{"compound": "amorphous SiO2 with 4.1 F per nm²", "system": "C atom (bonded to 3 H and N; C-N 1.45 Å; one of 3 alike) of intact adsorbed Hf(NEtMe)4, coverage 0.69 per nm²", "method": "PBEsol ΔSCF on r2SCAN+rVV10 geometries", "remark": "its lab check passed, but had no case like this; one small patch, and a learned potential made the glass; the surface is metastable, as it has a lower form", "core-level C 1s binding energy (from the vacuum level of the adsorbate-free surface, calibrated to one measured line) [eV]": 291.27}
{"compound": "monoclinic HfO2 with a fluorinated (001) face carrying bridging fluorine at an areal density of 7.6 nm⁻²", "system": "C atom (in C5HF6O2; bonded to H and 2 C) of reacted hexafluoroacetylacetone (enol) (split into C5HF6O2 (on Hf) and H (on O)), coverage 0.95 per nm²", "method": "r2SCAN ΔSCF on r2SCAN+rVV10 geometries", "remark": "its lab check passed, but had no case like this; one of several forms of this termination; the surface is metastable, as it has a lower form; other products may be lower", "core-level C 1s binding energy (from the vacuum level of the adsorbate-free surface, calibrated to one measured line) [eV]": 290.69}
{"compound": "bare β-Si3N4(10-10)", "system": "C atom (bonded to 3 H and N; one of 8 alike) of intact adsorbed Hf(NMe2)4, coverage 0.76 per nm²", "method": "PBEsol ΔSCF on r2SCAN+rVV10 geometries", "remark": "its lab check passed, but had no case like this; at best metastable, as a reacted form is lower; a bond of the surface opens", "core-level C 1s binding energy (from the vacuum level of the adsorbate-free surface, calibrated to one measured line) [eV]": 292.53}
{"compound": "bare (-111) surface of monoclinic ZrO2", "system": "C atom (bonded to 3 H and N; C-N 1.43 Å) of intact adsorbed Ta(NMe2)5, coverage 0.75 per nm²", "method": "HSE06 ΔSCF on r2SCAN+rVV10 geometries", "remark": "its lab check passed, but had no case like this; partly dissociated, with a bond stretched by over 18%", "core-level C 1s binding energy (from the vacuum level of the adsorbate-free surface, calibrated to one measured line) [eV]": 290.80}
{"compound": "Si(100)-(2×1) with the dangling bond of every dimer atom saturated by one F", "system": "C atom (in C2H6N; bonded to 3 H and N; one of 2 alike) of reacted Ta(NMe2)5 (split into C8H24FN4Ta (with F from the slab, with no bond to the surface) and C2H6N (on Si)), coverage 0.85 per nm²", "method": "r2SCAN ΔSCF on r2SCAN+rVV10 geometries", "remark": "its lab check passed, but had no case like this; other products may be lower", "core-level C 1s binding energy (from the vacuum level of the adsorbate-free surface, calibrated to one measured line) [eV]": 291.18}
{"compound": "hydroxylated (001) face of anatase-phase TiO2 bearing 4.7 terminal OH groups per square nanometer", "system": "C atom (in C2H7O3Ti; bonded to 3 H and O; one of 2 alike) of the adsorbed product of the step O-Ti(OMe)3* + H2O → O-Ti(OH)(OMe)2* + MeOH (earlier: Ti(OMe)4 monomer binds at O-H and loses OMe as MeOH), coverage 0.78 per nm²", "method": "HSE06 ΔSCF on r2SCAN+rVV10 geometries", "remark": "its lab check passed, but had no case like this; the real surface's full reconstruction is left out; the product may have lower forms", "core-level C 1s binding energy (from the vacuum level of the adsorbate-free surface, calibrated to one measured line) [eV]": 291.66}
{"compound": "bare Ge(100), with buckled dimers (p(2×2))", "system": "C atom (bonded to 3 H and Si; one of 3 alike) of intact adsorbed SiHMe3, coverage 0.78 per nm²", "method": "HSE06 ΔSCF on r2SCAN+rVV10 geometries", "remark": "its lab check passed, but had no case like this", "core-level C 1s binding energy (from the vacuum level of the adsorbate-free surface, calibrated to one measured line) [eV]": 289.18}